Relaxed structures from a DFT study of interstitial O near the interface of SiO2 on the polar faces of GaN

They can include metastable forms and reference structures, such as a clean host or a free molecule. Learned potentials proposed many of the starting structures, and made any amorphous part.

A periodic cell (Ga79H6N75O74Si33), relaxed in r2SCAN:
267
Lattice="11.4786 0 0 -0.4415 11.4701 0 0.483 -0.349 25.1699" pbc="T T T"
N 8.464 7.239 0.444
N 2.294 8.852 0.422
N 9.406 4.156 0.618
N 5.409 8.033 0.634
N 4.591 11.115 0.592
N 6.241 4.884 0.713
N 3.19 5.731 0.658
N 0.101 6.477 0.69
N 1.882 0.461 0.837
N 7.213 1.904 0.85
N 1.002 3.468 0.84
N 10.705 9.568 0.823
N 7.72 10.349 0.829
N 10.309 1.192 0.893
N 4.07 2.715 0.918
Ga 8.061 5.445 1.106
Ga 1.862 7.064 1.244
Ga 10.248 7.74 1.247
Ga 4.066 9.349 1.207
Ga 3.707 0.875 1.347
Ga 4.954 6.234 1.267
Ga 7.194 8.543 1.313
Ga 1.023 10.091 1.316
Ga 6.757 0.104 1.381
Ga 8.976 2.441 1.423
Ga 5.857 3.13 1.403
Ga 2.75 4.005 1.422
Ga 11.113 4.738 1.351
Ga 0.558 1.705 1.496
Ga 9.449 10.893 1.49
N 8.149 5.525 3.045
N 4.936 6.278 3.201
N 1.888 7.047 3.232
N 10.245 7.783 3.239
N 4.093 9.311 3.213
N 6.75 0.12 3.34
N 3.672 0.887 3.324
N 5.845 3.15 3.335
N 11.142 4.724 3.311
N 7.183 8.523 3.271
N 1.018 10.072 3.277
N 0.575 1.679 3.416
N 8.941 2.453 3.377
N 2.761 3.979 3.355
N 9.409 10.851 3.414
Ga 6.33 4.99 3.471
Ga 9.348 4.268 3.949
Ga 3.211 5.772 3.932
Ga 0.111 6.526 3.898
Ga 8.495 7.232 3.931
Ga 5.412 8.022 3.918
Ga 2.345 8.814 3.923
Ga 10.736 9.543 3.945
Ga 1.904 0.377 3.964
Ga 10.275 1.179 4.024
Ga 7.18 1.913 3.995
Ga 4.079 2.681 3.986
Ga 0.992 3.478 3.994
Ga 7.629 10.307 3.971
Ga 4.541 11.075 3.955
O 6.883 5.293 5.158
N 1.888 0.381 5.918
N 7.166 1.92 5.938
N 4.068 2.677 5.941
N 1.006 3.46 5.928
N 9.391 4.251 5.92
N 3.216 5.768 5.886
N 0.125 6.526 5.877
N 8.541 7.299 5.918
N 5.422 8.029 5.901
N 2.352 8.828 5.891
N 10.754 9.572 5.9
N 7.63 10.315 5.929
N 4.545 11.087 5.923
N 10.276 1.169 5.972
N 6.224 4.979 6.418
Ga 8.934 2.466 6.545
Ga 11.163 4.73 6.537
Ga 1.895 7.04 6.508
Ga 10.287 7.812 6.549
Ga 9.411 10.821 6.55
Ga 6.758 0.123 6.572
Ga 3.641 0.882 6.559
Ga 0.589 1.673 6.568
Ga 5.824 3.132 6.638
Ga 2.758 3.993 6.561
Ga 7.192 8.532 6.581
Ga 4.115 9.31 6.575
Ga 1.019 10.082 6.577
Ga 8.153 5.543 6.685
Ga 4.901 6.321 6.681
N 1.93 7.041 8.441
N 6.767 0.134 8.534
N 3.642 0.899 8.515
N 0.605 1.665 8.528
N 8.919 2.456 8.478
N 2.725 4.009 8.508
N 11.15 4.712 8.486
N 10.272 7.804 8.507
N 9.435 10.808 8.503
N 5.831 3.195 8.578
N 8.077 5.521 8.648
N 4.958 6.292 8.632
N 7.198 8.549 8.555
N 4.132 9.316 8.554
N 1.022 10.089 8.557
Ga 10.266 1.171 9.027
Ga 0.161 6.52 9.016
Ga 4.035 2.719 9.106
Ga 4.546 11.131 9.139
Ga 1.907 0.393 9.235
Ga 7.173 1.935 9.171
Ga 0.981 3.455 9.195
Ga 9.393 4.209 9.173
Ga 3.194 5.768 9.232
Ga 8.528 7.299 9.246
Ga 2.341 8.791 9.151
Ga 10.754 9.546 9.219
Ga 7.675 10.335 9.182
Ga 6.273 4.985 9.251
Ga 5.462 8.041 9.254
N 10.233 1.179 10.907
N 0.227 6.518 10.882
N 3.976 2.758 10.986
N 7.133 1.948 11.115
N 9.367 4.194 11.108
N 2.377 8.795 11.101
N 7.742 10.362 11.133
N 4.537 11.151 11.127
N 0.902 3.424 11.22
N 3.213 5.756 11.152
N 8.517 7.275 11.22
N 1.931 0.404 11.293
N 6.219 4.953 11.276
N 5.487 8.058 11.27
N 10.796 9.486 11.261
Ga 4.126 9.343 11.515
Ga 11.114 4.838 11.627
Ga 6.803 0.153 11.726
Ga 0.436 1.569 11.715
Ga 8.928 2.408 11.7
Ga 5.722 3.118 11.744
Ga 10.359 7.594 11.697
Ga 9.541 10.903 11.695
Ga 3.748 1.042 11.766
Ga 2.707 3.99 11.835
Ga 8.021 5.444 11.789
Ga 1.889 7.004 11.816
Ga 7.276 8.619 11.924
Ga 1.099 10.034 11.921
Ga 4.917 6.262 11.98
O 10.648 6.036 13.077
O 10.964 0.322 13.202
O 4.893 2.036 13.227
H 1.657 6.97 13.322
H 2.689 3.909 13.357
O 6.658 -0.169 13.467
O 8.946 1.986 13.463
O 8.193 5.299 13.58
O 7.423 8.936 13.716
O 1.489 9.786 13.665
O 4.813 6.369 13.806
Si 9.837 0.924 14.279
Si 9.616 5.576 14.259
Si 7.088 10.355 14.432
Si 4.975 2.428 14.826
O 8.512 11.118 14.78
O 6.073 3.643 14.877
O 3.182 8.091 14.91
Si 2.405 9.51 14.946
O 10.15 4.248 14.984
O 3.566 10.658 14.958
Si 3.942 6.679 15.131
O 3.527 2.918 15.348
O 2.824 5.496 15.335
O 9.637 6.835 15.279
O 10.603 1.677 15.488
O 0.994 3.506 15.696
O 6.113 10.241 15.737
O 5.454 1.208 15.763
Si 2.506 4.028 15.94
Si 10.908 3.205 15.952
O 7.376 5.858 16.034
Si 4.75 11.088 15.987
Si 6.79 4.327 16.164
O 1.55 9.585 16.302
Si 8.529 6.959 16.436
O 4.793 6.799 16.546
O 7.919 3.311 16.707
O 8.197 8.538 16.651
O 10.509 9.892 16.844
O 5.634 4.453 17.302
O 10.364 3.353 17.489
O 2.646 4.11 17.526
Si 0.501 9.609 17.501
Si 9.03 9.67 17.478
O 4.226 10.807 17.49
O 8.117 10.992 17.677
Si 5.28 5.944 17.858
O 9.128 6.484 17.863
Si 8.829 3.215 18.055
O 0.529 8.18 18.287
O 0.916 10.808 18.528
O 6.612 6.444 18.686
O 8.571 1.833 18.834
Si 2.759 4.876 18.923
O 4.076 5.828 18.925
Si 4.874 -0.165 19.017
Si 8.008 0.328 18.989
O 9.386 9.213 18.999
O 6.418 0.286 19.136
O 8.366 4.378 19.096
Si 8.145 5.986 19.056
O 1.468 5.814 19.185
O 3.988 1.174 19.266
Si 1.001 7.312 19.576
O 2.908 3.675 19.973
O 4.022 10.065 20.005
Si 1.194 -0.121 20.055
O 2.274 8.061 20.229
O 1.643 1.418 20.275
Si 3.124 2.111 20.28
Si 9.437 10.122 20.349
O 8.143 11.084 20.334
O 8.605 6.647 20.447
O 10.691 11.132 20.471
O 11.244 7.143 20.63
Si 2.866 9.391 20.936
O 1.674 10.479 21.053
Si 9.786 7.383 21.276
O 9.507 8.969 21.463
O 3.959 2.187 21.659
O 5.374 0.031 22.296
O 3.235 8.945 22.462
Si 4.836 1.456 22.778
O 9.674 6.772 22.798
O 5.723 8.964 23.345
O 9.799 2.202 23.528
O 4.916 4.468 23.459
O 11.056 4.588 23.459
O 2.316 5.046 23.491
O 1.115 7.641 23.492
O 6.04 2.225 23.556
O 8.362 4.379 23.597
O 6.984 6.57 23.611
O 1.131 1.196 23.723
O 7.787 -0.233 23.797
O 4.281 6.905 23.76
Si 2.275 8.7 23.766
O 8.292 8.667 23.768
O 9.918 10.648 23.817
Ga 5.603 10.695 23.758
O 3.708 0.987 23.917
Ga 6.597 3.992 23.912
Ga 0.749 5.888 23.892
Si 8.531 7.092 23.892
O 1.609 10.19 23.867
Si 9.807 3.736 23.971
Si 3.762 5.378 24.031
Si 5.738 7.567 24.032
Ga 10.866 0.888 24.086
Si 2.308 0.266 24.246
Si 8.446 10.182 24.229
H 7.698 1.488 24.994
H 1.492 3.058 24.986
H 11.134 9.342 24.976
H 4.578 2.376 25.072

A periodic cell (Ga79H6N75O74Si33, charge +1, net moment 1 μB), relaxed in r2SCAN:
267
Lattice="11.4786 0 0 -0.4415 11.4701 0 0.483 -0.349 25.1699" pbc="T T T"
N 2.311 8.863 0.415
N 8.467 7.218 0.491
N 4.6 11.12 0.591
N 9.393 4.189 0.699
N 6.243 4.886 0.724
N 3.23 5.742 0.691
N 0.135 6.518 0.658
N 5.42 8.018 0.674
N 1.897 0.468 0.835
N 1.049 3.454 0.785
N 10.716 9.569 0.818
N 7.729 10.361 0.838
N 10.331 1.183 0.884
N 7.191 1.926 0.876
N 4.128 2.724 0.955
Ga 11.19 4.756 1.227
Ga 8.001 5.455 1.202
Ga 1.895 7.08 1.229
Ga 10.26 7.742 1.232
Ga 4.08 9.356 1.198
Ga 3.726 0.887 1.336
Ga 7.203 8.556 1.316
Ga 1.036 10.098 1.3
Ga 6.759 0.112 1.373
Ga 8.975 2.403 1.369
Ga 2.785 4.002 1.408
Ga 4.999 6.214 1.355
Ga 0.575 1.71 1.48
Ga 5.89 3.195 1.515
Ga 9.462 10.89 1.486
N 11.242 4.75 3.186
N 8.052 5.506 3.22
N 1.917 7.064 3.22
N 10.251 7.774 3.235
N 4.099 9.324 3.206
N 6.755 0.124 3.337
N 3.678 0.894 3.323
N 2.79 3.984 3.346
N 4.995 6.262 3.301
N 7.197 8.535 3.278
N 1.02 10.077 3.27
N 0.582 1.688 3.408
N 8.951 2.434 3.358
N 5.879 3.196 3.434
N 9.419 10.853 3.415
Ga 9.446 4.256 3.57
Ga 3.221 5.78 3.927
Ga 0.145 6.541 3.858
Ga 8.51 7.256 3.933
Ga 5.414 8.056 3.915
Ga 2.355 8.83 3.913
Ga 10.744 9.543 3.938
Ga 4.542 11.082 3.948
Ga 1.911 0.381 3.957
Ga 10.291 1.179 4.013
Ga 7.186 1.9 4.003
Ga 4.092 2.678 3.989
Ga 1.027 3.479 3.957
Ga 6.312 4.999 3.976
Ga 7.636 10.318 3.965
O 9.913 4.456 5.439
N 0.177 6.581 5.85
N 1.875 0.383 5.915
N 7.104 1.853 5.943
N 4.085 2.674 5.944
N 1.067 3.443 5.9
N 6.216 5.007 5.929
N 3.202 5.769 5.882
N 8.489 7.258 5.911
N 5.416 8.052 5.897
N 2.352 8.854 5.88
N 10.738 9.543 5.897
N 7.627 10.32 5.928
N 4.515 11.076 5.915
N 10.276 1.157 5.969
N 8.893 4.099 6.252
Ga 1.934 7.088 6.506
Ga 10.262 7.779 6.544
Ga 6.704 0.08 6.582
Ga 3.634 0.883 6.559
Ga 0.588 1.675 6.574
Ga 8.835 2.219 6.642
Ga 5.841 3.201 6.573
Ga 2.805 3.982 6.556
Ga -0.026 4.826 6.564
Ga 4.925 6.291 6.581
Ga 7.173 8.559 6.581
Ga 4.101 9.313 6.579
Ga 1.004 10.083 6.578
Ga 9.413 10.791 6.554
Ga 7.837 5.639 6.727
N 11.117 4.709 8.439
N 1.91 7.043 8.434
N 6.738 0.121 8.54
N 3.627 0.893 8.512
N 0.588 1.662 8.526
N 8.887 2.398 8.535
N 5.828 3.221 8.52
N 2.702 4.005 8.499
N 4.961 6.269 8.548
N 10.239 7.788 8.497
N 7.179 8.553 8.548
N 9.42 10.796 8.504
N 7.974 5.53 8.643
N 4.109 9.306 8.552
N 0.999 10.085 8.557
Ga 0.139 6.529 9.018
Ga 10.268 1.143 9.06
Ga 4.029 2.716 9.085
Ga 9.335 4.206 9.117
Ga 1.894 0.389 9.244
Ga 7.117 1.924 9.186
Ga 0.962 3.443 9.205
Ga 3.189 5.769 9.197
Ga 5.44 8.023 9.228
Ga 2.32 8.791 9.159
Ga 10.735 9.532 9.227
Ga 7.657 10.335 9.192
Ga 4.52 11.117 9.151
Ga 6.208 4.973 9.3
Ga 8.494 7.302 9.253
N 10.224 1.167 10.925
N 0.207 6.508 10.872
N 3.969 2.751 10.966
N 7.101 1.947 11.12
N 9.341 4.196 11.056
N 3.207 5.757 11.117
N 2.358 8.789 11.103
N 7.727 10.358 11.137
N 4.518 11.14 11.131
N 0.881 3.42 11.213
N 8.497 7.268 11.214
N 5.469 8.043 11.246
N 1.915 0.399 11.294
N 6.19 4.944 11.289
N 10.778 9.474 11.266
Ga 4.11 9.331 11.516
Ga 11.085 4.831 11.614
Ga 6.783 0.147 11.733
Ga 0.42 1.558 11.743
Ga 8.908 2.408 11.683
Ga 10.34 7.581 11.707
Ga 9.526 10.893 11.716
Ga 3.733 1.04 11.768
Ga 5.696 3.11 11.773
Ga 2.699 3.991 11.811
Ga 8.001 5.438 11.783
Ga 1.876 6.991 11.803
Ga 7.253 8.613 11.921
Ga 1.084 10.027 11.934
Ga 4.892 6.261 11.988
O 10.618 6.032 13.059
O 10.97 0.328 13.209
O 4.864 2.035 13.226
H 2.697 3.926 13.334
H 1.649 6.931 13.309
O 8.943 1.99 13.445
O 6.637 -0.172 13.471
O 8.18 5.273 13.566
O 7.396 8.93 13.709
O 1.47 9.778 13.673
O 4.798 6.362 13.805
Si 9.826 0.929 14.277
Si 9.596 5.567 14.256
Si 7.072 10.351 14.432
Si 4.956 2.427 14.832
O 8.504 11.113 14.751
O 6.058 3.638 14.871
O 3.167 8.083 14.893
O 10.146 4.243 14.969
Si 2.395 9.504 14.951
O 3.559 10.648 14.952
Si 3.926 6.674 15.134
O 3.507 2.918 15.344
O 2.808 5.491 15.331
O 9.617 6.83 15.266
O 10.579 1.679 15.491
O 0.982 3.499 15.695
O 6.106 10.242 15.74
O 5.438 1.204 15.757
Si 2.49 4.027 15.946
Si 10.895 3.206 15.954
O 7.366 5.853 16.024
Si 4.738 11.084 15.987
Si 6.777 4.323 16.162
O 1.552 9.577 16.313
Si 8.517 6.954 16.436
O 4.779 6.797 16.545
O 7.907 3.308 16.703
O 8.194 8.534 16.651
O 10.511 9.878 16.846
O 5.62 4.452 17.296
O 10.351 3.362 17.486
O 2.63 4.112 17.529
Si 0.5 9.601 17.512
Si 9.033 9.66 17.484
O 4.211 10.809 17.488
O 8.124 10.986 17.674
Si 5.27 5.942 17.859
O 9.118 6.475 17.86
Si 8.816 3.213 18.053
O 0.53 8.175 18.301
O 0.909 10.804 18.538
O 6.605 6.441 18.682
O 8.569 1.829 18.829
Si 2.752 4.872 18.93
O 4.068 5.826 18.926
Si 4.876 -0.168 19.015
Si 8.012 0.323 18.984
O 9.389 9.205 19.006
O 6.421 0.277 19.125
O 8.351 4.372 19.096
Si 8.137 5.981 19.058
O 1.461 5.808 19.204
O 3.992 1.17 19.279
Si 1 7.309 19.59
O 2.906 3.668 19.976
O 4.034 10.057 20
Si 1.196 -0.13 20.067
O 2.277 8.052 20.244
O 1.645 1.41 20.29
Si 3.126 2.107 20.288
O 8.147 11.084 20.332
Si 9.434 10.114 20.357
O 8.604 6.634 20.452
O 10.697 11.111 20.497
O 11.242 7.144 20.648
Si 2.88 9.387 20.931
O 1.688 10.474 21.058
Si 9.778 7.376 21.284
O 9.48 8.959 21.475
O 3.962 2.195 21.669
O 5.371 0.041 22.311
O 3.272 8.955 22.459
Si 4.847 1.475 22.789
O 9.682 6.756 22.811
O 5.753 8.961 23.394
O 4.927 4.467 23.477
O 11.083 4.583 23.548
O 2.336 5.055 23.529
O 1.134 7.67 23.458
O 6.062 2.234 23.565
O 9.788 2.218 23.623
O 8.376 4.413 23.632
O 6.989 6.559 23.64
O 1.142 1.197 23.71
O 7.801 -0.24 23.801
O 4.292 6.913 23.781
O 8.326 8.64 23.819
Si 2.303 8.715 23.751
O 9.927 10.643 23.813
Ga 5.614 10.7 23.755
O 3.723 1.023 23.943
Ga 6.608 4.001 23.938
Ga 0.772 5.927 23.86
Si 8.542 7.057 23.917
O 1.639 10.204 23.864
Si 9.803 3.762 24.029
Ga 10.881 0.88 24.068
Si 3.787 5.386 24.058
Si 5.751 7.559 24.067
Si 2.328 0.279 24.24
Si 8.457 10.172 24.231
H 1.57 3.012 24.934
H 7.623 1.54 25.02
H 11.142 9.344 24.97
H 4.7 2.393 25.11

A periodic cell (Ga79H6N75O74Si33, charge +1, net moment 1 μB), relaxed in r2SCAN:
267
Lattice="11.4786 0 0 -0.4415 11.4701 0 0.483 -0.349 25.1699" pbc="T T T"
N 2.293 8.841 0.424
N 8.452 7.201 0.491
N 4.577 11.101 0.585
N 9.37 4.167 0.69
N 6.231 4.876 0.727
N 3.212 5.728 0.711
N 0.11 6.481 0.693
N 5.402 8.002 0.675
N 1.88 0.456 0.835
N 7.155 1.908 0.846
N 1.01 3.455 0.825
N 10.705 9.546 0.811
N 7.712 10.347 0.823
N 10.325 1.156 0.858
N 4.099 2.719 0.962
Ga 7.993 5.436 1.208
Ga 1.872 7.06 1.246
Ga 10.244 7.724 1.239
Ga 4.061 9.338 1.198
Ga 3.709 0.876 1.331
Ga 8.951 2.368 1.325
Ga 11.132 4.734 1.299
Ga 7.187 8.543 1.306
Ga 1.021 10.084 1.3
Ga 6.739 0.096 1.356
Ga 2.755 3.992 1.429
Ga 4.986 6.199 1.362
Ga 0.555 1.694 1.479
Ga 5.87 3.182 1.508
Ga 9.449 10.869 1.466
N 8.043 5.502 3.219
N 1.888 7.042 3.239
N 10.242 7.762 3.242
N 4.079 9.307 3.207
N 6.728 0.098 3.32
N 3.666 0.889 3.322
N 8.918 2.347 3.275
N 11.148 4.721 3.28
N 4.98 6.248 3.313
N 7.178 8.526 3.267
N 1.011 10.069 3.27
N 0.567 1.677 3.409
N 5.863 3.192 3.431
N 2.752 3.973 3.369
N 9.409 10.817 3.394
Ga 9.352 4.173 3.667
Ga 3.205 5.769 3.937
Ga 0.115 6.518 3.887
Ga 8.497 7.261 3.925
Ga 5.402 8.048 3.912
Ga 2.338 8.816 3.915
Ga 10.738 9.528 3.936
Ga 7.622 10.309 3.949
Ga 4.524 11.068 3.943
Ga 1.901 0.376 3.955
Ga 10.276 1.139 3.984
Ga 7.167 1.872 3.97
Ga 4.076 2.674 3.99
Ga 0.983 3.47 3.982
Ga 6.316 4.995 3.968
N 9.242 3.777 5.551
N 1.885 0.393 5.916
N 10.303 1.083 5.944
N 7.105 1.86 5.918
N 4.084 2.694 5.947
N 0.986 3.465 5.929
N 6.316 5.009 5.933
N 3.219 5.762 5.894
N 0.174 6.572 5.874
N 8.481 7.355 5.902
N 5.414 8.052 5.896
N 2.352 8.853 5.883
N 10.756 9.538 5.895
N 7.622 10.348 5.914
N 4.515 11.08 5.913
O 9.506 4.803 6.392
Ga 1.943 7.087 6.513
Ga 9.419 10.766 6.55
Ga 6.703 0.098 6.572
Ga 3.642 0.893 6.558
Ga 0.581 1.665 6.577
Ga 8.868 2.185 6.56
Ga 5.863 3.212 6.565
Ga 2.777 3.982 6.562
Ga 4.953 6.282 6.578
Ga 10.273 7.795 6.553
Ga 7.156 8.61 6.578
Ga 4.101 9.316 6.579
Ga 1.013 10.091 6.579
Ga -0.045 4.86 6.678
Ga 7.856 5.769 6.75
N 8.923 2.461 8.443
N 1.936 7.063 8.442
N 6.759 0.148 8.529
N 3.642 0.907 8.511
N 0.607 1.679 8.531
N 5.849 3.24 8.509
N 2.724 4.013 8.504
N 4.984 6.281 8.543
N 10.259 7.802 8.508
N 7.191 8.574 8.547
N 9.432 10.814 8.5
N 11.2 4.739 8.557
N 7.995 5.558 8.641
N 4.128 9.324 8.552
N 1.015 10.098 8.56
Ga 10.277 1.176 9.036
Ga 4.055 2.728 9.08
Ga 9.378 4.244 9.102
Ga 0.177 6.569 9.064
Ga 4.541 11.138 9.146
Ga 1.908 0.402 9.246
Ga 7.157 1.957 9.152
Ga 3.211 5.78 9.197
Ga 5.454 8.038 9.228
Ga 2.342 8.812 9.166
Ga 10.748 9.554 9.231
Ga 7.669 10.358 9.188
Ga 1.004 3.447 9.25
Ga 6.231 4.988 9.297
Ga 8.513 7.332 9.267
N 10.232 1.196 10.904
N 0.232 6.549 10.914
N 3.988 2.768 10.96
N 9.359 4.22 11.047
N 7.127 1.969 11.091
N 3.226 5.775 11.116
N 2.378 8.81 11.111
N 7.739 10.378 11.132
N 4.536 11.162 11.123
N 8.514 7.29 11.222
N 5.485 8.06 11.244
N 1.929 0.416 11.297
N 0.905 3.432 11.253
N 6.208 4.961 11.285
N 10.79 9.5 11.268
Ga 4.132 9.354 11.515
Ga 11.105 4.854 11.621
Ga 6.801 0.173 11.721
Ga 0.429 1.573 11.75
Ga 8.925 2.435 11.675
Ga 10.354 7.609 11.73
Ga 9.535 10.92 11.699
Ga 3.748 1.058 11.764
Ga 5.717 3.123 11.76
Ga 2.728 4.01 11.824
Ga 8.02 5.455 11.781
Ga 1.906 7.014 11.825
Ga 7.265 8.633 11.92
Ga 1.098 10.046 11.938
Ga 4.91 6.278 11.99
O 10.624 6.042 13.074
O 10.974 0.357 13.195
O 4.881 2.043 13.217
H 2.768 3.962 13.344
H 1.695 6.936 13.332
O 8.947 2.01 13.435
O 6.646 -0.154 13.457
O 8.183 5.283 13.565
O 7.405 8.948 13.706
O 1.465 9.775 13.679
O 4.803 6.386 13.807
Si 9.829 0.95 14.268
Si 9.595 5.577 14.264
Si 7.077 10.371 14.423
O 8.509 11.133 14.741
Si 4.958 2.431 14.826
O 6.058 3.643 14.873
O 3.164 8.088 14.918
O 10.136 4.253 14.984
Si 2.39 9.508 14.959
O 3.557 10.652 14.953
Si 3.932 6.682 15.141
O 3.504 2.916 15.333
O 2.82 5.492 15.336
O 9.612 6.84 15.274
O 10.584 1.69 15.484
O 0.98 3.514 15.693
O 6.109 10.255 15.729
O 5.435 1.208 15.754
Si 2.494 4.027 15.944
Si 10.895 3.215 15.959
O 7.369 5.846 16.029
Si 4.738 11.089 15.987
Si 6.776 4.319 16.168
O 1.543 9.591 16.317
Si 8.513 6.952 16.445
O 4.786 6.797 16.55
O 7.904 3.298 16.707
O 8.182 8.53 16.663
O 10.499 9.873 16.848
O 5.618 4.447 17.3
O 10.349 3.357 17.492
O 2.635 4.1 17.528
Si 0.489 9.596 17.514
Si 9.024 9.656 17.492
O 4.218 10.809 17.489
O 8.113 10.98 17.681
Si 5.267 5.938 17.864
O 9.115 6.471 17.867
Si 8.814 3.205 18.057
O 0.52 8.163 18.291
O 0.893 10.792 18.549
O 6.6 6.435 18.688
O 8.567 1.821 18.834
Si 2.747 4.864 18.929
O 4.061 5.82 18.927
Si 4.87 -0.176 19.021
Si 8.005 0.317 18.993
O 9.387 9.203 19.013
O 6.414 0.274 19.14
O 8.346 4.365 19.098
Si 8.132 5.973 19.062
O 1.454 5.799 19.198
O 3.982 1.158 19.284
Si 0.988 7.299 19.584
O 2.899 3.66 19.976
O 4.024 10.044 20
Si 1.187 -0.137 20.076
O 2.261 8.048 20.237
O 1.634 1.405 20.291
Si 3.115 2.098 20.292
O 8.142 11.077 20.34
Si 9.428 10.106 20.366
O 8.594 6.624 20.458
O 10.69 11.104 20.515
O 11.231 7.135 20.643
Si 2.869 9.376 20.932
O 1.686 10.471 21.066
Si 9.771 7.365 21.288
O 9.472 8.947 21.48
O 3.946 2.185 21.675
O 5.347 0.025 22.307
O 3.25 8.928 22.459
Si 4.833 1.46 22.79
O 9.67 6.742 22.814
O 5.727 8.936 23.39
O 4.907 4.444 23.498
O 11.064 4.567 23.534
O 1.118 7.639 23.484
O 6.051 2.219 23.559
O 9.778 2.2 23.618
O 8.361 4.394 23.625
O 2.316 5.024 23.556
O 6.971 6.537 23.642
O 1.136 1.179 23.697
Ga 5.59 10.676 23.748
O 7.777 -0.264 23.784
O 4.271 6.89 23.79
O 8.301 8.619 23.814
Si 2.287 8.69 23.758
O 9.906 10.623 23.793
O 3.713 1.006 23.949
Ga 6.595 3.987 23.939
Ga 0.754 5.894 23.89
Si 8.525 7.037 23.916
O 1.63 10.183 23.87
Ga 10.874 0.857 24.048
Si 9.79 3.745 24.024
Si 3.768 5.364 24.078
Si 5.731 7.537 24.069
Si 2.316 0.263 24.239
Si 8.437 10.153 24.216
H 7.561 1.522 24.992
H 1.518 3.046 24.971
H 11.137 9.311 24.963
H 4.659 2.397 25.116
